Sc4C2BiS (P-6m2) | r2SCAN meta-GGA | mean Bader basin volume (Sc): 10.4 Å³ | mean Bader basin volume (C): 18.7 Å³ | mean Bader basin volume (Bi): 34.1 Å³ | mean Bader basin volume (S): 23.6 Å³
Hf5NiSb3 (P63/mcm) | r2SCAN meta-GGA | mean Bader basin volume (Hf): 15.7 Å³ | mean Bader basin volume (Ni): 17.6 Å³ | mean Bader basin volume (Sb): 27.8 Å³
As3GeLa6P2 (C2/m) | r2SCAN+rVV10 | mean Bader basin volume (La): 23.1 Å³ | mean Bader basin volume (Ge): 35.9 Å³ | mean Bader basin volume (As): 35.3 Å³ | mean Bader basin volume (P): 33.6 Å³
BiLiNa4O5 (C2/m) | r2SCAN meta-GGA | mean Bader basin volume (Na): 8.5 Å³ | mean Bader basin volume (Li): 3.8 Å³ | mean Bader basin volume (Bi): 13.2 Å³ | mean Bader basin volume (O): 17.9 Å³
YbCu4Al8 (I4/mmm) | r2SCAN meta-GGA | mean Bader basin volume (Yb): 15.7 Å³ | mean Bader basin volume (Cu): 18.5 Å³ | mean Bader basin volume (Al): 13.0 Å³
InMgPt (P-62m) | r2SCAN meta-GGA | mean Bader basin volume (Mg): 6.3 Å³ | mean Bader basin volume (Pt): 30.2 Å³ | mean Bader basin volume (In): 20.6 Å³
CoIr5 (Cmmm) | r2SCAN meta-GGA | mean Bader basin volume (Co): 9.4 Å³ | mean Bader basin volume (Ir): 14.6 Å³
Mg3Ag7Ga2 (I4/mmm) | r2SCAN meta-GGA | mean Bader basin volume (Mg): 6.0 Å³ | mean Bader basin volume (Ag): 21.7 Å³ | mean Bader basin volume (Ga): 18.0 Å³
AuCa2Sb (Amm2) | r2SCAN+rVV10 | mean Bader basin volume (Ca): 14.9 Å³ | mean Bader basin volume (Au): 37.5 Å³ | mean Bader basin volume (Sb): 41.7 Å³
BaGeSi (Pmmm) | r2SCAN meta-GGA | mean Bader basin volume (Ba): 28.6 Å³ | mean Bader basin volume (Ge): 31.2 Å³ | mean Bader basin volume (Si): 24.6 Å³
CuO6Ta2 (C2/m) | r2SCAN+U | mean Bader basin volume (Cu): 10.0 Å³ | mean Bader basin volume (Ta): 9.5 Å³ | mean Bader basin volume (O): 13.2 Å³
Ag2As2Pd3 (C2/m) | r2SCAN meta-GGA | mean Bader basin volume (Pd): 16.1 Å³ | mean Bader basin volume (Ag): 17.5 Å³ | mean Bader basin volume (As): 17.8 Å³